Computed values

BSE on r²SCAN run on InSiS₃ (space group R-3, no. 148) finished: S K-edge XLD = 0.09 Mb, BSE core-exciton binding energy of the first S K-edge peak = 0.1 eV
r2SCAN run on Ta₂MnFe₃ (space group P6₃/mmc, no. 194) finished: maximum local moment m_max = 2.60 μ_B, magnetization = 0.30 T, absolute value of the spin polarization at EF = 1 %, E(lowest non-FM order) − E(FM) = -25 meV per magnetic atom
r²SCAN's bands fitted to HSE06's (with spin-orbit coupling) run on Mg5Se4S (space group Immm) finished: bandgap of the input band structure (HSE06 with SOC) = 2.64 eV
r²SCAN+rVV10 run on CsTlO₂ (space group R-3m, no. 166) finished: calculated bandgap = 1.45 eV
derived from perturbation theory for the dielectric response (r²SCAN) run on Na₂MgSnS₄ (space group C2, no. 5) finished: largest principal refractive index = 2.17, mean Born effective charge Z* of tin = 3.19 e
r2SCAN run on ErMnSi (space group Pnma, no. 62) finished: second-highest principal plasma energy divided by the highest = 0.86, integrated solar absorptance A_sol of an optically flat surface = 50 %, daylight transmittance at a film thickness of 10 nm = 29 %, −ε1/ε2 at 633 nm = 0.00, R(633 nm) = 44 %, reflectance contrast between polarisations at 633 nm = 4 points
r²SCAN+rVV10 run on Mg5SeS4 (space group I4/mmm) finished: V/N = 18.1 Å^3/atom
optB86b-vdW run on Pb₄As₃ (space group R-3m, no. 166) finished: magnetic moment per atom = 0.00 μB per atom
r2SCAN run on LiYPdGe2 (space group I-4m2), (112) surface finished: E_vac − EF = 4.08 eV
an optimally tuned hybrid with spin-orbit coupling run on AgHg₂BS₄ (space group Pmn2₁, no. 31) finished: calculated bandgap = 1.75 eV
r²SCAN+rVV10 run on Bi₃Te (space group Pmm2, no. 25) finished: enthalpy of formation = -0.03 eV atom⁻¹
r2SCAN run on Cu₄TiTe₄(111) slab (space group P-43m, no. 215) (remark: may be polar) finished: surface energy per unit area = 0.39 J m⁻²
PBEsol run on Mn₃Pd₅ (space group P4/mmm, no. 123) finished: average phonon-limited current spin polarization = 52 %, largest phonon-limited transport spin polarisation along any direction = 56 %, magnitude of the mean phonon-limited current spin polarization = 52 %, electrical resistivity due to phonon scattering at 300 K along the least resistive direction = 10.17 μΩ-cm
Boltzmann equation in the hybrid HSE06 run on GaSiO3 (space group P-31m) finished: ratio of largest to smallest principal lattice thermal conductivity at 300 K from the phonon Boltzmann equation at the HSE06 level = 1.65, lattice contribution to the thermal conductivity at 300 K, minimized over direction (Boltzmann equation, HSE06 hybrid functional) = 30.78 W/(m·K), mean relative phonon linewidth at 300 K (BTE, HSE06) = 0.71 %, average lattice thermal conductivity at 300 K (HSE06) = 44.1 W/(m·K)
r2SCAN run on Hf₃Cu₄Ga₄(010) slab (space group Immm, no. 71) finished: E_vac − EF = 4.53 eV
r2SCAN run on BaFe₄Sb₁₂ (space group Im-3, no. 204) finished: V/N = 23.3 Å^3/atom